First-principles data

## Na2GeN2 (I4/mmm), +0.75% biaxial strain in the (100) plane
CHGNet 0.3.0 (machine-learned potential) results
minimum optical phonon frequency ω_min at the Γ point (imaginary modes negative): -179.0 cm-1